Simulation summary

With PBEsol, we obtain for a P dopant on a C site (P_C) (site 4 of 6) in ordered Sn1.5Si2.5GeC3 (space group P1, triclinic) (1 in 12) (remark: doubtful: the cells may differ in a second way, such as a distortion that only some of them made, so their differences needn't come from the stated change) a density of electronic states g(E) within roughly 0.4 eV on either side of the Fermi level of 0.186 states/eV per atom.

Calculations on Nb5Ir7 (space group Pmm2) with r2SCAN yield a density of electronic states g(E) within roughly 0.4 eV on either side of the Fermi level of 0.772 states/eV per atom.

Calculations on a Mn dopant on a Nb site (Mn_Nb) in Hf2Ta3Nb2C7 (hafnium tantalum niobium carbide) (space group R-3m, rhombohedral) (25% Mn) with r2SCAN yield a density of electronic states g(E) within roughly 0.4 eV on either side of the Fermi level of 0.274 states/eV per atom, a spin polarization around the Fermi energy of -1.93 %, a net μ_spin per cell of 2.518 Bohr magnetons and a maximum atom-resolved spin moment of 2.626 Bohr magnetons.

Calculations on intermetallic FePdNi3 (space group P-1, triclinic) with PBEsol yield a density of electronic states g(E) within roughly 0.4 eV on either side of the Fermi level of 1.006 states/eV per atom, a spin polarization around the Fermi energy of -54.57 % and a maximum atom-resolved spin moment of 2.822 Bohr magnetons.

With vdW-DF2, we obtain for an Au dopant on a Pd site (Au_Pd) in B2 PdCu (space group Pm-3m, cubic) (1 in 16) (remark: doubtful) a density of electronic states g(E) within roughly 0.4 eV on either side of the Fermi level of 0.849 states/eV per atom.

With OFR2, we obtain for Hf2GeAs3 (space group P-4m2, tetragonal) a density of electronic states g(E) within roughly 0.4 eV on either side of the Fermi level of 0.313 states/eV per atom.

With revTPSS, we obtain for a neutral Pd vacancy (V_Pd) in intermetallic Ca4PdAg (space group P4/mmm, tetragonal) (24-atom cell) a density of electronic states g(E) within roughly 0.4 eV on either side of the Fermi level of 0.662 states/eV per atom.

With PBEsol, we obtain for a Si dopant on a Sn site (Si_Sn) in intermetallic VPd9Sn2 (space group P4/mmm, tetragonal) (1 in 4) a density of electronic states g(E) within roughly 0.4 eV on either side of the Fermi level of 0.566 states/eV per atom, a spin polarization around the Fermi energy of 36.05 % and a maximum atom-resolved spin moment of 1.008 Bohr magnetons.

With r2SCAN, we obtain for a neutral Fe-on-Ga antisite (next to 10 Fe and 2 Ga) in Fe5Ga3 (space group Cmmm) (32-atom cell) a density of electronic states g(E) within roughly 0.4 eV on either side of the Fermi level of 0.515 states/eV per atom, a spin polarization around the Fermi energy of -36.61 %, a net μ_spin per cell of 54.82 Bohr magnetons and a maximum atom-resolved spin moment of 2.884 Bohr magnetons.

With r2SCAN, we obtain for a neutral H interstitial in YHfSb (space group P4/nmm) (24-atom cell) a density of electronic states g(E) within roughly 0.4 eV on either side of the Fermi level of 0.655 states/eV per atom.

With r2SCAN+SOC, we obtain for a neutral N vacancy (V_N) (next to 3 Hf and 3 Sc) in Sc4HfN4 (scandium hafnium nitride) (space group R-3m, rhombohedral) (36-atom cell) a density of electronic states g(E) within roughly 0.4 eV on either side of the Fermi level of 0.355 states/eV per atom.

With HSE06, we obtain for an As dopant on a Sb site (As_Sb) in ScPd6Sb (scandium palladium antimonide) (space group P4/mmm, tetragonal) (1 in 4) a density of electronic states g(E) within roughly 0.4 eV on either side of the Fermi level of 0.310 states/eV per atom.

Calculations on an In dopant on an Au site (In_Au) (site 2 of 3) in intermetallic Ca2Au4AgAl3 (space group C222, orthorhombic) (1 in 12) with r2SCAN yield a density of electronic states g(E) within roughly 0.4 eV on either side of the Fermi level of 0.393 states/eV per atom.

With TASK, we obtain for an Ag dopant on a Zn site (Ag_Zn) (site 2 of 3) in intermetallic Ca5Zn3 (space group Fmmm, orthorhombic) (1 in 12) a density of electronic states g(E) within roughly 0.4 eV on either side of the Fermi level of 0.706 states/eV per atom.

With optB88-vdW, we obtain for a neutral Y vacancy in MgYCu4 (space group F-43m) (24-atom cell) a density of electronic states g(E) within roughly 0.4 eV on either side of the Fermi level of 0.500 states/eV per atom.

With HSE06, we obtain for CoPtSe4 (cobalt platinum selenide) (space group P1, triclinic) a density of electronic states g(E) within roughly 0.4 eV on either side of the Fermi level of 0.261 states/eV per atom.

With r2SCAN, we obtain for a neutral Rh vacancy (V_Rh) (next to 10 Pt and 2 Rh) in intermetallic Rh3Pt5 (space group I4/mmm, tetragonal) (32-atom cell) a density of electronic states g(E) within roughly 0.4 eV on either side of the Fermi level of 1.518 states/eV per atom.

Calculations on a Sn dopant on a Ge site (Sn_Ge) in A15 niobium-germanium (1 in 8) with r2SCAN yield a density of electronic states g(E) within roughly 0.4 eV on either side of the Fermi level of 1.041 states/eV per atom.

With LDA, we obtain for intermetallic ScAg3Zn8 (space group P3m1, trigonal) a density of electronic states g(E) within roughly 0.4 eV on either side of the Fermi level of 0.364 states/eV per atom.

With rMS-RPBEl, we obtain for a neutral O interstitial (O_i) in Sr2AgGeSi2 (space group Fmmm, orthorhombic) (24-atom cell) (remark: doubtful: the average over energy may be far from the value at the Fermi level itself, and can even change the other way) a density of electronic states g(E) within roughly 0.4 eV on either side of the Fermi level of 0.231 states/eV per atom.

With r2SCAN, we obtain for a neutral Al vacancy (V_Al) (14-fold site) in intermetallic Fe2PtAl3 (space group P4/mmm, tetragonal) (24-atom cell) a density of electronic states g(E) within roughly 0.4 eV on either side of the Fermi level of 0.587 states/eV per atom, a spin polarization around the Fermi energy of -32.75 % and a maximum atom-resolved spin moment of 2.421 Bohr magnetons.

Calculations on a C dopant on an O site (C_O) in Y3ScO (yttrium scandium oxide) (space group R-3m, rhombohedral) (1 in 7) with PBEsol yield a density of electronic states g(E) within roughly 0.4 eV on either side of the Fermi level of 1.185 states/eV per atom.

Calculations on a P dopant on a B site (P_B) in La2Pd6B (lanthanum palladium boride) (space group R-3m, rhombohedral) (1 in 4) with r2SCAN yield a density of electronic states g(E) within roughly 0.4 eV on either side of the Fermi level of 0.299 states/eV per atom.

With optB88-vdW, we obtain for Nb substituting for Zr in ZrZn3 (space group P63/mmc) (1 in 6) a density of electronic states g(E) within roughly 0.4 eV on either side of the Fermi level of 0.405 states/eV per atom.

Calculations on a Li dopant on a Ta site (Li_Ta) in 211 MAX phase Ta2AlC (1 in 16) with optB86b-vdW yield a density of electronic states g(E) within roughly 0.4 eV on either side of the Fermi level of 0.307 states/eV per atom.

Calculations on Ga substituting for Al in FeAlGe (space group P42/mmc) (25% Ga) with WC yield a density of electronic states g(E) within roughly 0.4 eV on either side of the Fermi level of 0.663 states/eV per atom.

With PBEsol, we obtain for a neutral La vacancy (next to 14 Ga and 2 Mg) in Mg2La3Ga9 (space group C2/m) (28-atom cell) a density of electronic states g(E) within roughly 0.4 eV on either side of the Fermi level of 0.398 states/eV per atom.

Calculations on a neutral Au vacancy in Sr2AuIn3 (space group Cm) (24-atom cell) with HSEsol yield a density of electronic states g(E) within roughly 0.4 eV on either side of the Fermi level of 0.391 states/eV per atom.

Calculations on a neutral H interstitial (H_i) in intermetallic Cu6ZnGa (space group P-6m2, hexagonal) (24-atom cell) with r2SCAN+D3(BJ)-ATM yield a density of electronic states g(E) within roughly 0.4 eV on either side of the Fermi level of 0.271 states/eV per atom.

With LDA, we obtain for a neutral N vacancy in ZnPbTi4N2 (space group P-6m2) (32-atom cell) a density of electronic states g(E) within roughly 0.4 eV on either side of the Fermi level of 0.673 states/eV per atom.

Calculations on intermetallic Nb3W4 (space group R3, rhombohedral) with r2SCAN+D3(BJ) yield a density of electronic states g(E) within roughly 0.4 eV on either side of the Fermi level of 0.576 states/eV per atom.

With HSE06, we obtain for intermetallic NbW4Mo (space group C2/m, monoclinic) a density of electronic states g(E) within roughly 0.4 eV on either side of the Fermi level of 0.355 states/eV per atom.